r2SCAN+rVV10 run on hydroxylated ZnO (wurtzite) (0001), 5.6 bridging OH/nm^2, reaction O-H* + Hf(NEtMe)4 → O-Hf(NEtMe)3* + HNEtMe (first ligand exchange), 1.08 nm² cell (remark: other bonds change too; the polar slab has an unscreened field) finished: ZPE(separated products) − ZPE(separated reactants) = 0.10 eV